Simulation summary

When the (111) surface of wolframite-type InVO4 in P2/c is calculated with r²SCAN, the γ_surf is 0.84 J/m^2.
When the (101) surface plane of VTiCa2N4 in P4mm is calculated with r²SCAN, the γ_surf is 1.15 J/m^2.
We ran r²SCAN on the (210) surface plane of MoFeCsO5 in P2_12_12_1 and found that its γ_surf is 0.48 J/m^2.
When the (110) surface plane of ZnPtSi in F-43m is calculated with r²SCAN, the γ_surf is 1.22 J/m^2.
When the (10-11) surface plane of Tl2Pm3Ca3ON in R3m is calculated with r2SCAN+rVV10, the γ_surf is 1.25 J/m^2.
When the (001) surface plane of TlKBr4 in Pnma is calculated with r2SCAN+rVV10, the γ_surf is 0.13 J/m^2.
When the (0001) surface plane of AlGa4Cu3V12N4 in R3 is calculated with r²SCAN, the γ_surf is 2.58 J/m^2.
When the (10-17) surface plane of zeta-phase Ta4C3 is calculated with r²SCAN, the γ_surf is 2.16 J/m^2.
When the (02-21) surface plane of GaCu3Mn2 in R-3m is calculated with r²SCAN, the γ_surf is 1.73 J/m^2.
We ran r2SCAN+rVV10 on the (012) surface plane of BiCdNa in Pnma and found that its γ_surf is 0.49 J/m^2.
When the (112) surface of LiScCo2Pd2Sn2 in P4mm is calculated with r²SCAN, the γ_surf is 1.28 J/m^2.
When the (105) surface plane of Ni2CaSi2 in I4/mmm (non-spin-polarized) is calculated with r²SCAN, the γ_surf is 1.42 J/m^2.
When the (321) surface plane of Cr2B in I4/mcm (non-spin-polarized) is calculated with r²SCAN, the γ_surf is 3.90 J/m^2.
When the (010) surface plane of TaTi5C5 in C2/m is calculated with r²SCAN, the γ_surf is 1.78 J/m^2.
We ran r²SCAN on the (100) surface plane of olivine-type Al2BeO4 and found that its γ_surf is 2.20 J/m^2.
We ran r²SCAN on the (112) surface of Co3Ni4Pt in Pmmm and found that its γ_surf is 2.05 J/m^2.
We ran r²SCAN on the (103) surface plane of Fe5B3 in I4/mcm and found that its γ_surf is 2.73 J/m^2.
When the (10-14) surface plane of AlScMgO4 in R3m is calculated with r²SCAN (remark: may be polar), the γ_surf is 1.66 J/m^2.
We ran r²SCAN on the (112) surface plane of ClF10B in P4/n (remark: perhaps lowered by a distortion) and found that its γ_surf is 0.11 J/m^2.
When the (110) surface plane of FeGe2 in I4/mcm is calculated with r²SCAN, the γ_surf is 1.13 J/m^2.
We ran r2SCAN+rVV10 on the (001) surface plane of SiO2 in Cmc2_1 (remark: may be polar) and found that its γ_surf is 1.50 J/m^2. Measurements on SiO2 (phase not stated) find a mean surface energy of 0.307 J/m² (silica).
We ran r²SCAN on the (001) surface plane of InMnHf2 in P4/mmm and found that its γ_surf is 1.37 J/m^2.
When the (100) surface plane of YCaH4 in P4/mmm is calculated with r²SCAN, the γ_surf is 0.77 J/m^2.
We ran r²SCAN on the (20-1) surface plane of FeCoTe2 in Pc (remark: may be polar) and found that its γ_surf is 0.19 J/m^2.